Calculated properties

Task: estimate the r2SCAN+rVV10 result for Al4Ga2N3Sb3 (No. 156) (at p = 1 GPa).
Answer: change in volume -1.442 %

Task: estimate the DFT (PBEsol) result for Pb2BiVO6 (P4/mmm) (at 6 GPa) (remark: not the ground state).
Answer: change in volume -4.410 %

Task: estimate the DFT (PBEsol) result for TiCrAlC (titanium chromium aluminum carbide) (No. 156) (at p = 4 GPa).
Answer: change in volume -2.202 %

Q: What does DFT (PBEsol) give for ordered Sr0.5Ca0.5TiO3 (No. 121) (at p = 4 GPa)?
A: The change in volume is -2.076 %.

Q: What does DFT (PBEsol) give for ZrGeO4 (No. 115) (at p = 12 GPa)?
A: The change in volume is -5.944 %.

Q: What does DFT (PBEsol) give for paraelectric NbLiO3 (No. 167) (at p = 6 GPa)?
A: The change in volume is -3.540 %.

Task: estimate the DFT (PBEsol) result for RbInS2 (rubidium indium sulfide) (No. 122) (at p = 4.5 GPa).
Answer: change in volume -14.42 %

Q: What does DFT (PBE) give for AlBN2 (No. 156) (at p = 10 GPa)?
A: The change in volume is -3.735 %.

Q: What does DFT (PBEsol) give for Mg3Al2O6 (magnesium aluminum oxide) (No. 160) (at p = 12 GPa)?
A: The change in volume is -6.293 %.

Q: What does DFT (PBEsol) give for HfZr3S8 (P-4m2) (at 6 GPa)?
A: The change in volume is -5.105 %.

Q: What does DFT (PBEsol) give for alpha-cristobalite SiO2 (No. 92) (at p = 6 GPa)?
A: The change in volume is -22.91 %.

Q: What does DFT (r2SCAN) give for ordered Ge0.5Sn0.5S0.5Te0.5 (No. 123) (at p = 4 GPa)?
A: The change in volume is -6.407 %.

Task: estimate the DFT (r2SCAN) result for GeSb2Se2Te2 (No. 119) (at p = 2 GPa).
Answer: change in volume -3.638 %

Task: estimate the DFT (PBEsol) result for ordered Zr0.5Ti0.5O2 (No. 115) (at p = 12 GPa).
Answer: change in volume -5.561 %

Q: What does DFT (r2SCAN) give for tetragonal Ruddlesden-Popper Hf2Sr3O7 (at p = 1.5 GPa)?
A: The change in volume is -0.984 %.

Q: What does DFT (PBE) give for Li2MnV3O8 (lithium manganese vanadium oxide) (No. 160) (at p = 2 GPa)?
A: The change in volume is -1.484 %.

Q: What does DFT (PBEsol) give for HfSnS4 (hafnium tin sulfide) (No. 115) (at p = 3 GPa)?
A: The change in volume is -3.458 %.

Task: estimate the DFT (PBEsol) result for CuBiS2 (copper bismuth sulfide) (No. 156) (at p = 4 GPa).
Answer: change in volume -5.841 %

Q: What does DFT-LDA give for ordered Hf0.5Zr0.25Ti0.25S2 (No. 111) (at p = 5 GPa)?
A: The change in volume is -3.963 %.

Q: What does DFT (PBEsol) give for ordered Ca0.5Sr0.5ZrO3 (No. 123) (at p = 20 GPa)?
A: The change in volume is -9.347 %.

Task: estimate the DFT (PBEsol) result for Co3IrGeSi3 (No. 146) (at p = 4.5 GPa).
Answer: change in volume -1.809 %

Q: What does DFT (PBEsol) give for CoNi2Si6 (I4/mmm) (at 1.5 GPa)?
A: The change in volume is -0.846 %.

Task: estimate the DFT (PBE) result for CeTi2Ga2Sb (P4mm) (at 1 GPa).
Answer: change in volume -1.553 %

Task: estimate the DFT (r2SCAN) result for CuIn2SnO6 (copper indium tin oxide) (No. 187) (at p = 10 GPa).
Answer: change in volume -5.102 %

Task: estimate the PBE+D3(BJ) result for 3R-MoS2 (No. 160) (at p = 4 GPa).
Answer: change in volume -5.967 %

Task: estimate the DFT (PBEsol) result for ordered In0.2Ga0.8As (No. 160) (at p = 4 GPa).
Answer: change in volume -5.293 %

Task: estimate the DFT (PBE) result for tetragonal perovskite TiBaO3 (at p = 7.5 GPa).
Answer: change in volume -6.175 %

Task: estimate the DFT (r2SCAN) result for Ir2Si (iridium silicide) (No. 194) (at p = 20 GPa).
Answer: change in volume -5.578 %

Q: What does DFT (PBE) give for Co4GeTi (P-6m2) (at 20 GPa)?
A: The change in volume is -8.196 %.

Q: What does DFT (PBE) give for Cu2NiSe3 (P-6m2) (at 1.5 GPa)?
A: The change in volume is -2.042 %.

Q: What does DFT (PBEsol) give for hcp Cd (No. 194) (at p = 8 GPa)?
A: The change in volume is -9.734 %.

Task: estimate the DFT (PBE) result for lead-tin yellow type I (SnPb2O4) (No. 135) (at p = 2 GPa).
Answer: change in volume -3.778 %